Computed values

Q: What does optB88-vdW//rev-vdW-DF2 give for AlH2I(ads) → AlH2(ads) + I(ads) on Al-terminated θ-phase CuAl2(001) (remark: the same calculation in rev-vdW-DF2 missed its lab check)?
A: The activation barrier from the adsorbed reactant is 0.01 eV and the energy of the transition state relative to the gas-phase reactant is -1.88 eV.

Task: estimate the harmonic transition-state theory on optB88-vdW//rev-vdW-DF2 result for the reaction SiHBr* → SiH* + Br* on Mo/Si-terminated tetragonal MoSi2(110) (remark: the same calculation in rev-vdW-DF2 missed its lab check on barriers).
Answer: log10 of the forward rate constant in s⁻¹ (200 °C) 11.4, log10 of the forward rate constant in s⁻¹ (300 °C) 11.7, log10 of the forward rate constant in s⁻¹ (400 °C) 11.9 and log10 of the backward rate constant in s⁻¹ (300 °C, per site at unit coverages) 7.0

Q: What does ωB97M-V/SMD//B3LYP-D4 give for the breaking of the In-N bond in [In(OH)3-NH2]⁻ (a model cluster for InN under alkaline conditions) by HCl in aqueous solution (route starting with metal binding of the new group, in 1 M pre-associated etchant with 3 extra explicit solvent waters) (remark: this method missed its lab check; the change with temperature is unreliable; the metal has fewer neighbors than in many solids, so may react far more easily than its film; the metal may hold too few waters; ωB97M-V's barriers on metals are below measured ones)?
A: The Gibbs energy barrier at 80 °C (largest rise from the reactants or any minimum reached first) is 38.2 kJ/mol and the log10 of the Eyring rate per bond in s⁻¹ (80 °C, 1 mol/L of preassociated etchant) is 7.2.

Task: estimate the harmonic transition-state theory on RPBE//rev-vdW-DF2 result for the decomposition of surface-bound CH3N(CH)CH2CN(CH3)CH3 to surface-bound CH3N(C)CH2CN(CH3)CH3 and hydrogen adatom on Ni(111).
Answer: log10 of the forward rate constant in s⁻¹ (200 °C) 12.3, log10 of the forward rate constant in s⁻¹ (300 °C) 12.6, log10 of the forward rate constant in s⁻¹ (400 °C) 12.8 and log10 of the backward rate constant in s⁻¹ (300 °C, per site at unit coverages) 6.4

Q: What does r²SCAN give for an O atom (bonded to 2 In and 1 Ga; 2.48 Å from the defect) at interstitial H (charge -1; as H on metal; nearest metals In at 2.0 Å, In at 2.0 Å, Zn at 2.4 Å, Zn at 2.8 Å and In at 3.6 Å) in In-Ga-Zn oxide (amorphous, 5:1:3 metal atomic ratio) (remark: not checked against measurements; a learned potential made the glass; usually not the lowest form at this charge; without the cell's charged background, about 0.2 eV higher per unit of positive charge; with the core hole its sign may differ)?
A: The initial-state O 1s binding-energy shift (relative to its element's mean in the defect-free film) is -0.09 eV and the initial-state O 1s binding-energy shift (relative to the same atom without the defect) is -0.31 eV.

Q: What does ωB97M-V/C-PCM//B3LYP-D4 give for the splitting of the Si–O linkage of Si(NHSiH3)2(OH)-OSiH3 (a molecular model of silicon oxynitride) by a molecule of HF in aqueous media (3 extra explicit H2O, [etchant] = 1 M, associative pathway) (remark: this method missed its lab check; the change with temperature is unreliable)?
A: The log10 of the Eyring rate per bond in s⁻¹ (80 °C, 1 mol/L of etchant) is 2.1.

Q: What does ωB97X-D3(BJ) give for gaseous Sn(NEtMe)2 (name: bis(ethylmethylamido)tin)?
A: The zero-point energy is 6.033 eV.

Q: What does scalar-relativistic r2SCAN give for the isolated neutral P–La diatomic system (lowest-energy electronic solution found, classical scattering integral over the repulsive part of the pair potential, energy as E_CM) (remark: not checked against measurements)?
A: The momentum-transfer cross section (at 100 eV) is 4.58 Å², the momentum-transfer cross section (at 300 eV) is 2.70 Å², the momentum-transfer cross section (at 1000 eV) is 1.32 Å² and the momentum-transfer cross section (at 3000 eV) is 0.632 Å².

Q: What does r2SCAN ΔSCF on r2SCAN+rVV10 geometries give for a Xe atom (in FXe; bonded to F, and to C of the surface) of reacted XeF2 (split into CH3FXe (with CH3 from the slab, with no bond to the surface) and F (on Si)) on (101) surface of α-cristobalite SiO2 with Si-CH3 groups at a coverage of 4.9 nm⁻² (θ = 0.61 nm⁻²) (remark: not checked against measurements; other products may be lower)?
A: The core-level Xe 3d5/2 binding-energy shift (relative to Xe bonded to 2 F in gaseous XeF2) is -2.86 eV, the initial-state part of the Xe 3d5/2 shift (relative to Xe bonded to 2 F in gaseous XeF2) is -1.84 eV and the final-state (screening) part of the Xe 3d5/2 shift (relative to Xe bonded to 2 F in gaseous XeF2) is -1.02 eV.

Task: estimate the rev-vdW-DF2 result for Ir(acac)(CO)2 adsorbed on Ir(111) precovered with 3.7 NH per nm² (1.61 nm² cell, acac: acetylacetonate) (remark: the layer rearranges into a higher form than its reference, and a lower one may exist; the search may have missed a lower arrangement of the layer).
Answer: net Bader charge on the adsorbate -0.35 e, work function change on adsorption -0.05 eV and highest harmonic wavenumber of the adsorbate 3100 cm-1

Task: estimate the rev-vdW-DF2 result for the band of the Si-N stretch of N bonded to two C and Si (one mode per cell) at the reacting site after the step O-H* + SiMe2(NMe2)2 → O-SiMe2(NMe2)* + HNMe2 on hydroxyl-terminated α-Al2O3(0001) (15.3 μ-OH/nm²) (1.4 nm² surface cell) (remark: such values missed their lab check in r2SCAN+rVV10; the product may have lower forms).
Answer: harmonic wavenumber 598 cm-1

Task: estimate the rev-vdW-DF2 with HSE06 band edges result for an interstitial Pt atom in wurtzite zinc monoxide (μ_i = μ_i(pure element) for every species) (remark: a lower state may be missing; not checked against measurements).
Answer: formation energy with Fermi level in mid gap 4.75 eV and most stable charge with Fermi level in mid gap 2 e